Calculated properties

At the r²SCAN, from the optical spectrum level, Ca3RhC4 (space group C2/m) shows an intraband plasma frequency of 2.53 eV. According to r²SCAN, from the optical spectrum, In3Te4 (space group No. 166) has an intraband plasma frequency of 3.20 eV. According to r²SCAN, from the optical spectrum, La3Sn4 (space group No. 63) has an intraband plasma frequency of 2.31 eV. According to r²SCAN+rVV10, from the optical spectrum, HgSnS (space group No. 67) has an intraband plasma frequency of 4.09 eV. According to r²SCAN, from the optical spectrum, LaGeBi (space group No. 63) has an intraband plasma frequency of 4.79 eV. According to r²SCAN+rVV10, from the optical spectrum, Sc5S7 (space group No. 12) has an intraband plasma frequency of 2.08 eV. According to r²SCAN, from the optical spectrum, CdGa5O8 (space group No. 216) has an intraband plasma frequency of 2.88 eV. At the r²SCAN, from the optical spectrum level, AlB2-type YB2 (space group P6/mmm) shows an intraband plasma frequency of 5.21 eV. According to r²SCAN+rVV10, from the optical spectrum, Al3Se4 (space group P-43m) has an intraband plasma frequency of 3.95 eV. At the r²SCAN+rVV10, from the optical spectrum level, Sc3S4 (space group No. 12) shows an intraband plasma frequency of 3.13 eV. According to PBEsol, from the optical spectrum, InZr2Te4 (space group No. 10) (wavelength: 555, thickness: 200) has an intraband plasma frequency of 3.02 eV. According to PBEsol, from the optical spectrum, Li2Ti3O6 (space group No. 70) (wavelength: 633, thickness: 10) has an intraband plasma frequency of 3.31 eV. According to r²SCAN, from the optical spectrum, TaAlB (space group No. 63) has an intraband plasma frequency of 5.13 eV. At the r²SCAN, from the optical spectrum level, Pd3Zn (space group No. 139) shows an intraband plasma frequency of 4.43 eV. According to r²SCAN, from the optical spectrum, Zr4TiN5 (space group I4/m) has an intraband plasma frequency of 7.57 eV. At the r²SCAN, from the optical spectrum level, CrB-type HfAl (space group Cmcm) shows an intraband plasma frequency of 4.82 eV.